Calculated properties

When bulk InSb (F-43m) in which 3.12% of the antimony sites are occupied by selenium (impurity density 4.5×10²⁰ cm⁻³) (neutral dopants in a periodic supercell, lattice constants fixed at the undoped r2SCAN+rVV10 values, without SOC) is calculated with TASK on r²SCAN geometries (remark: not checked against measurements), the Ω_cell × rms electron–dopant matrix element M_kk′ for k and k′ 0.83 Å⁻¹ apart at 0.74 eV from the band edge is 240 eV Å³. When GaAlAs₂:Si (P-4m2, [Si] = 3.4×10²⁰ cm⁻³, 3.12% of Ga sites) (periodically doped ordered alloy, neutral impurities, r2SCAN cell parameters from before doping, excluding SOC) is calculated with TASK on r²SCAN geometries (remark: not checked against measurements), the Ω_cell × rms electron–dopant matrix element M_kk′ for k and k′ 1.11 Å⁻¹ apart at 0.00 eV from the band edge is 140 eV Å³. When diamond (Fd-3m) with Si_C defects at a concentration of 5.5×10²¹ cm⁻³ (site fraction 3.12%) (regularly spaced neutral dopants, constrained to the pristine r2SCAN cell, no SO coupling) is calculated with HSE06 on r²SCAN geometries (remark: not checked against measurements), the Ω_cell × rms electron–dopant matrix element M_kk′ for k and k′ 1.25 Å⁻¹ apart at 0.34 eV from the band edge is 20 eV Å³. We ran LAK on r²SCAN+rVV10 geometries on 2H-MoTe2 (P63/mmc) with Tc on 4.17% of the Mo sites (5.4×10²⁰ cm⁻³) (bulk layered crystal, periodic array of neutral dopants, at the undoped r2SCAN+rVV10 lattice, site symmetry mm2, no spin-orbit coupling) (remark: not checked against measurements; another form is close in energy, and other methods may prefer it) and found that its Ω_cell × rms electron–dopant matrix element M_kk′ for k and k′ 0.59 Å⁻¹ apart at 0.02 eV from the band edge is 54 eV Å³. When SiGe (F-43m) with O on 3.12% of the Ge sites (7.3×10²⁰ cm⁻³) (ordered alloy, periodic array of neutral dopants, at the undoped r2SCAN lattice, site symmetry mm2, no spin-orbit coupling) is calculated with DFT (r2SCAN) (remark: not checked against measurements), the Ω_cell × rms electron–dopant matrix element M_kk′ for k and k′ 0.57 Å⁻¹ apart at 0.04 eV from the band edge is 16 eV Å³. We ran TASK on r²SCAN geometries on R3m InGaZnO₄ with Ge substituted for 4% of the Ga atoms (4.9×10²⁰ cm⁻³) (periodically doped crystal, Ga and Zn segregated by layer, neutral dopants, cell held at the pristine r2SCAN size and shape, no spin-orbit interaction) (remark: not checked against measurements) and found that its Ω_cell × rms electron–dopant matrix element M_kk′ for k and k′ 0.50 Å⁻¹ apart at 0.80 eV from the band edge is 120 eV Å³. When Si3Ge (P-4m2) with Pb on 6.25% of the Ge sites (7.5×10²⁰ cm⁻³) (ordered alloy, periodic array of neutral dopants, at the undoped r2SCAN lattice, no spin-orbit coupling) is calculated with TASK on r²SCAN geometries (remark: not checked against measurements), the Ω_cell × rms electron–dopant matrix element M_kk′ for k and k′ 0.57 Å⁻¹ apart at 0.21 eV from the band edge is 26 eV Å³. We ran HSE06 on r²SCAN geometries on 3C-SiC (F-43m) with S on 3.12% of the C sites (1.5×10²¹ cm⁻³) (periodic array of neutral dopants, at the undoped r2SCAN lattice, no spin-orbit coupling) (remark: not checked against measurements) and found that its Ω_cell × rms electron–dopant matrix element M_kk′ for k and k′ 1.44 Å⁻¹ apart at 0.00 eV from the band edge is 140 eV Å³. When GaAs (F-43m) at 6.25% Sc occupancy of the Ga site (1.4×10²¹ Sc atoms per cm³) (regularly spaced neutral dopants, constrained to the pristine r2SCAN cell, no SO coupling) is calculated with DFT (r2SCAN) (remark: not checked against measurements), the Ω_cell × rms electron–dopant matrix element M_kk′ for k and k′ 1.11 Å⁻¹ apart at 0.41 eV from the band edge is 72 eV Å³. When fluorine-doped 2H-MoSe₂ (P63/mmc) at a doping level of 3.2×10²⁰ atoms/cm³ (1% Se-site substitution) (no SOC, bulk layered, periodic neutral dopants at the undoped r2SCAN+rVV10 lattice constants, m site) is calculated with LAK on r²SCAN+rVV10 geometries (remark: not checked against measurements; another form is close in energy, and other methods may prefer it), the Ω_cell × rms electron–dopant matrix element M_kk′ for k and k′ 0.76 Å⁻¹ apart at 0.00 eV from the band edge is 26 eV Å³. When In2O3 (Ia-3) with Zr on 1.56% of the In sites (4.8×10²⁰ cm⁻³) (periodic array of neutral dopants, site beside 6 O, at the undoped r2SCAN lattice, site symmetry 2, no spin-orbit coupling) is calculated with LAK on r²SCAN geometries (remark: not checked against measurements; another form is close in energy, and other methods may prefer it), the Ω_cell × rms electron–dopant matrix element M_kk′ for k and k′ 0.54 Å⁻¹ apart at 0.99 eV from the band edge is 53 eV Å³. We ran DFT (r2SCAN) on BP (F-43m) at 3.12% Ge occupancy of the B site (1.3×10²¹ Ge atoms per cm³) (regularly spaced neutral dopants, constrained to the pristine r2SCAN cell, no SO coupling) (remark: not checked against measurements) and found that its Ω_cell × rms electron–dopant matrix element M_kk′ for k and k′ 0.69 Å⁻¹ apart at 0.04 eV from the band edge is 10 eV Å³. We ran LAK on r²SCAN geometries on Zn₂SnO₄ (P₄₁₂₂):Ga_Zn 6.25%, 1.5×10²¹ cm⁻³ (ordered array of neutral impurities, 6 nearest-neighbor O, pure host's r2SCAN lattice, local symmetry 2, spin-orbit coupling neglected) (remark: not checked against measurements; another form is close in energy, and other methods may prefer it) and found that its Ω_cell × rms electron–dopant matrix element M_kk′ for k and k′ 0.81 Å⁻¹ apart at 1.69 eV from the band edge is 19 eV Å³. We ran TASK on r²SCAN geometries on bulk BP (F-43m) in which 1.56% of the boron sites are occupied by carbon (impurity density 6.7×10²⁰ cm⁻³) (regularly spaced neutral dopants, constrained to the pristine r2SCAN cell, no SO coupling) (remark: not checked against measurements) and found that its Ω_cell × rms electron–dopant matrix element M_kk′ for k and k′ 0.69 Å⁻¹ apart at 0.04 eV from the band edge is 76 eV Å³. When GaP (F-43m) with Te on 6.25% of the P sites (1.5×10²¹ cm⁻³) (periodic array of neutral dopants, at the undoped r2SCAN lattice, no spin-orbit coupling) is calculated with TASK on r²SCAN geometries (remark: not checked against measurements), the Ω_cell × rms electron–dopant matrix element M_kk′ for k and k′ 1.15 Å⁻¹ apart at 0.03 eV from the band edge is 120 eV Å³. When rutile GeO₂ (P42/mnm) containing 2.2×10²¹ cm⁻³ substitutional Cl on O sites (3.12% site fraction) (regularly spaced neutral dopants, constrained to the pristine r2SCAN cell, no SO coupling) is calculated with DFT (r2SCAN) (remark: not checked against measurements), the Ω_cell × rms electron–dopant matrix element M_kk′ for k and k′ 0.90 Å⁻¹ apart at 1.89 eV from the band edge is 52 eV Å³. When GaAlAs2 (P-4m2) with Se on 1.56% of the As sites (3.4×10²⁰ cm⁻³) (ordered alloy, periodic array of neutral dopants, at the undoped r2SCAN lattice, no spin-orbit coupling) is calculated with DFT (r2SCAN) (remark: not checked against measurements), the Ω_cell × rms electron–dopant matrix element M_kk′ for k and k′ 1.11 Å⁻¹ apart at 0.00 eV from the band edge is 85 eV Å³. When the P6₃mc phase of ZnO with 2.08% of its zinc atoms replaced by cerium (8.8×10²⁰ cm⁻³) (neutral dopants in periodic images, cell of undoped host at r2SCAN, C_s, no SOC) is calculated with TASK on r²SCAN geometries (remark: not checked against measurements; another form is close in energy, and other methods may prefer it; the relaxation didn't fully converge), the Ω_cell × rms electron–dopant matrix element M_kk′ for k and k′ 0.60 Å⁻¹ apart at 1.05 eV from the band edge is 49 eV Å³. When cubic ZnS (F-43m) with I on 6.25% of the S sites (1.6×10²¹ cm⁻³) (periodic array of neutral dopants, at the undoped r2SCAN lattice, no spin-orbit coupling) is calculated with DFT (r2SCAN) (remark: not checked against measurements), the Ω_cell × rms electron–dopant matrix element M_kk′ for k and k′ 1.17 Å⁻¹ apart at 1.21 eV from the band edge is 41 eV Å³. When In2O3 (Ia-3) with Te on 3.12% of the In sites (9.5×10²⁰ cm⁻³) (periodic array of neutral dopants, site beside 6 O, at the undoped r2SCAN lattice, site symmetry 3, no spin-orbit coupling) is calculated with HSE06 on r²SCAN geometries (remark: not checked against measurements; another form is close in energy, and other methods may prefer it), the Ω_cell × rms electron–dopant matrix element M_kk′ for k and k′ 0.62 Å⁻¹ apart at 1.21 eV from the band edge is 170 eV Å³. When fluorine-doped TiO₂ in the anatase (I41/amd) structure (F on 3.12% of O sites, 1.8×10²¹ F atoms per cm³) (regularly spaced neutral dopants, constrained to the pristine r2SCAN cell, no SO coupling) is calculated with LAK on r²SCAN geometries (remark: not checked against measurements), the Ω_cell × rms electron–dopant matrix element M_kk′ for k and k′ 0.66 Å⁻¹ apart at 0.12 eV from the band edge is 2 eV Å³. We ran HSE06 on r²SCAN geometries on bulk InSb (F-43m) in which 3.12% of the indium sites are occupied by scandium (impurity density 4.5×10²⁰ cm⁻³) (neutral dopants in a periodic supercell, lattice constants fixed at the undoped r2SCAN+rVV10 values, without SOC) (remark: not checked against measurements) and found that its Ω_cell × rms electron–dopant matrix element M_kk′ for k and k′ 0.83 Å⁻¹ apart at 0.74 eV from the band edge is 130 eV Å³. We ran HSE06 on r²SCAN geometries on bulk AlN (P63mc) in which selenium occupies 2.78% of the nitrogen positions (impurity density 1.3×10²¹ cm⁻³) (neutral dopants in periodic images, cell of undoped host at r2SCAN, C_s, no SOC) (remark: not checked against measurements) and found that its Ω_cell × rms electron–dopant matrix element M_kk′ for k and k′ 0.63 Å⁻¹ apart at 0.80 eV from the band edge is 40 eV Å³. When Zn₂SnO₄ (P₄₁₂₂):Hf_Sn 12.5%, 1.5×10²¹ cm⁻³ (regularly spaced neutral dopants, constrained to the pristine r2SCAN cell, no SO coupling) is calculated with LAK on r²SCAN geometries (remark: not checked against measurements), the Ω_cell × rms electron–dopant matrix element M_kk′ for k and k′ 0.81 Å⁻¹ apart at 1.69 eV from the band edge is 43 eV Å³. We ran HSE06 on r²SCAN geometries on diamond (Fd-3m) with Ge_C defects at a concentration of 1.4×10²¹ cm⁻³ (site fraction 0.781%) (regularly spaced neutral dopants, constrained to the pristine r2SCAN cell, no SO coupling) (remark: not checked against measurements) and found that its Ω_cell × rms electron–dopant matrix element M_kk′ for k and k′ 0.88 Å⁻¹ apart at 0.00 eV from the band edge is 14 eV Å³. When bulk GaN (P63mc) in which boron occupies 2.78% of the gallium positions (impurity density 1.2×10²¹ cm⁻³) (regularly spaced neutral dopants, constrained to the pristine r2SCAN cell, no SO coupling) is calculated with TASK on r²SCAN geometries (remark: not checked against measurements), the Ω_cell × rms electron–dopant matrix element M_kk′ for k and k′ 0.61 Å⁻¹ apart at 1.21 eV from the band edge is 41 eV Å³. We ran HSE06 on r²SCAN geometries on Al-doped MgZnO₂ (Pmc2₁), 12.5% Al_Mg, 2.6×10²¹ cm⁻³ (periodically doped ordered alloy, neutral impurities, r2SCAN cell parameters from before doping, excluding SOC) (remark: not checked against measurements) and found that its Ω_cell × rms electron–dopant matrix element M_kk′ for k and k′ 0.96 Å⁻¹ apart at 1.88 eV from the band edge is 20 eV Å³.